DFT results

r²SCAN+rVV10 predicts that the etch step (*CH2)(*O)2SiF + H(g) → (*O)2SiF• + *CH3 (H• breaking the Si-C back bond, from the C side; CH2 in place of one of the site's O neighbours) on hydroxylated (101) surface of α-cristobalite SiO2 with 4.9 single silanol groups nm⁻² (1.63 nm² surface cell) (remark: the product probably lies well above its usual form) has a length of the new C-H bond in the product of 1.10 Å.
r²SCAN+rVV10 gives the etch step (*Si)2(*SiCl)CCl + HCl(g) → (*Si)(*SiCl)CHCl + *SiCl (HCl breaking the C-Si back bond; C in place of the reacting Si atom) on chlorine-passivated Si(100)-2×1 surface with one chlorine atom on each dimer atom (1.18 nm² surface cell) a length of the new C-H bond in the product of 1.09 Å and a length of the new Si-Cl bond in the product of 2.12 Å.